With r2SCAN, we obtain for Be$_{4}$Zn$_{4}$S$_{5}$Se$_{3}$ (space group P3m1) (remark: doubtful) a lattice thermal conductivity along the c axis at 300 K of 9.658 W/(m K).